Task: estimate the r2SCAN result for tetragonal Pd3Pt2Ag [P4/mmm].
Answer: mean Bader charge on palladium atoms 0.05 e, mean Bader charge on platinum atoms -0.13 e and mean Bader charge on silver atoms 0.12 e

Task: estimate the r2SCAN result for hexagonal La3IrGa3Ge2 [P-62m].
Answer: 5d orbital population per La atom (occupied states) 2.2, occupied La 5d band center relative to the Fermi level -2.66 eV, 4f orbital population per La atom (occupied states) 0.2, occupied La 4f band center relative to the Fermi level -1.96 eV, 5d orbital population per Ir atom (occupied states) 7.9 and occupied Ir 5d band center relative to the Fermi level -2.90 eV

Task: estimate the r2SCAN result for orthorhombic ordered LaGe1.5Si0.5 [Imm2].
Answer: width of the hyperbolic frequency range 0.00 eV and average interband contribution to Im(ε) in the 800–2500 nm range 42

Task: estimate the r2SCAN result for monoclinic Ra2EuBiO6 [C2/m].
Answer: m_e* 6.90 m_0

Task: estimate the r2SCAN result for orthorhombic Y2AgSn [Amm2].
Answer: CIELAB lightness L* 74, colour parameter a* -1, color parameter b* 11 and C* 11

Q: What does r2SCAN+rVV10 give for orthorhombic CsTlPdCl4 [Pmmm]?
A: The V_zz(Cl) is 17.0 ×10²¹ V/m², the chlorine electric field gradient (EFG) asymmetry parameter is 0.15, the Cl quadrupolar coupling constant C_Q (absolute value) is 33.7 MHz and the highest nuclear quadrupole resonance frequency of chlorine is 16.9 MHz.

Task: estimate the r2SCAN result for monoclinic Cs3ZrF7 [Cm].
Answer: average atomic basin volume of cesium from Bader analysis 36.7 Å³, average atomic basin volume of zirconium from Bader analysis 9.6 Å³ and average atomic basin volume of fluorine from Bader analysis 16.6 Å³

Task: estimate the r2SCAN result for tetragonal Y2Ni2In [P4/mbm].
Answer: volume per atom 19.9 Å^3/atom